1. CuSi in Immm, orthorhombic, 5 GPa: HSE06 density of states within about 0.2 eV of the Fermi level 0.191 states/eV per atom, mean Fermi velocity 10.04 10⁵ m/s
2. VPt$_5$ in Cmmm, orthorhombic: PBEsol density of states within about 0.2 eV of the Fermi level 1.132 states/eV per atom, spin polarisation near the Fermi level 19.63 %, shear modulus (Hill average) 107.4 GPa, Young's modulus (Hill average) 285.7 GPa, largest spin moment on one atom 0.598 μB, Poisson's ratio (Hill average) 0.330
3. SrPdRuGe$_2$ in I$\bar{4}$m2, tetragonal, keeping the SrNiRuGe$_2$ lattice: GAM density of states within about 0.2 eV of the Fermi level 0.412 states/eV per atom
4. ZrRuNiGa in F$\bar{4}$3m, cubic: BEEF-vdW density of states within about 0.2 eV of the Fermi level 0.741 states/eV per atom, mean Fermi velocity 3.438 10⁵ m/s
5. Ti$_2$GaN in R$\bar{3}$m, rhombohedral: HSE06 density of states within about 0.2 eV of the Fermi level 0.290 states/eV per atom, mean Fermi velocity 4.335 10⁵ m/s, shear modulus (Hill average) 112.5 GPa, Young's modulus (Hill average) 277.6 GPa, elastic constant C11 356.8 GPa, elastic constant C12 79.35 GPa
6. MoPd$_5$ in Cmmm, orthorhombic: BLYP density of states within about 0.2 eV of the Fermi level 0.889 states/eV per atom
7. ScIr2CuB2 in Cmmm, #65: r2SCAN density of states within about 0.2 eV of the Fermi level 0.469 states/eV per atom
8. TiIrCu4 in F-43m: r²SCAN+rVV10 density of states within about 0.2 eV of the Fermi level 0.776 states/eV per atom
9. fluorite-type CoSi$_2$: PBEsol density of states within about 0.2 eV of the Fermi level 0.343 states/eV per atom, mean Fermi velocity 7.513 10⁵ m/s, Drude plasma energy (mean over directions) 6.467 eV, resistivity times mean free path, ρλ (mean over directions) 9.219 10⁻¹⁶ Ω m²; vs expt.: plasma energy = 5.8 eV (optical)
10. ZrNb$_3$C$_3$ in R3m, rhombohedral, 4.5 GPa: optB86b-vdW (remark: doubtful: the average over energy may be far from the value at the Fermi level itself, and can even change the other way) density of states within about 0.2 eV of the Fermi level 0.628 states/eV per atom
11. La$_2$GaGe in Fm$\bar{3}$m, cubic: mBEEF density of states within about 0.2 eV of the Fermi level 0.653 states/eV per atom, mean Fermi velocity 4.564 10⁵ m/s
12. CaMgAgY in F-43m, +3.6% uniaxial strain along [110]: optB88-vdW density of states within about 0.2 eV of the Fermi level 0.739 states/eV per atom, mean Fermi velocity 3.941 10⁵ m/s, energy relative to the unstrained cell 6.573 meV/atom, uniaxial stress, positive in tension 2.320 GPa